* CHNC(CH₃)NC* → CH₃C(N)NC* + CH* on Al/Co-terminated CoAl(110): rev-vdW-DF2 length of the breaking N-C bond in the transition state 1.95 angstrom, magnitude of the imaginary vibrational wavenumber at the saddle point, slab kept rigid 398 cm-1, transition-state net Bader charge of the adsorbate -2.25 e, zero-point energy contribution to the forward activation barrier -0.08 eV